Calculated properties

| Compound | Method | Remark | Activation barrier from the adsorbed reactant [eV] |
|---|---|---|---|
| surface reaction MoF$_{2}$_ads → MoF_ads + F_ads on single-crystal Mo(110) | RPBE//rev-vdW-DF2 | - | 0.79 |
| surface reaction SiF$_{2}$CH$_{3}$_ads → SiFCH$_{3}$_ads + F_ads on single-crystal Ru(0001) | optB88-vdW//rev-vdW-DF2 | the same calculation in rev-vdW-DF2 missed its lab check | 1.04 |